Task: estimate the r2SCAN on HSE06 geometries result for the hafnium-vacancy pair (Hf_{Al}–V_{Al}) in wurtzite aluminum nitride in P63mc (charge +1, spin 3/2, about Cs symmetry, nucleus: Al with 4 N at 1.87 to 1.89 Å, 1.89 Å from the atom with the most spin, mean of 2 alike) (remark: the ground state is unsure).
Answer: quadrupole coupling constant C_Q(²⁷Al) 3.78 MHz and Voronoi spin population of the atom 0.001 electrons

Task: estimate the PBEsol on HSE06 geometries result for C on O's site next to Cl on O's site in α-Al2O3 in R-3c (charge 0, spin 1/2, about C1 symmetry, nucleus: Al with 5 O at 1.84 to 2.22 Å and 1 C at 1.97 Å, 1.97 Å from the atom with the most spin).
Answer: quadrupole coupling constant C_Q(²⁷Al) -11.8 MHz and Voronoi spin population of the atom 0.020 electrons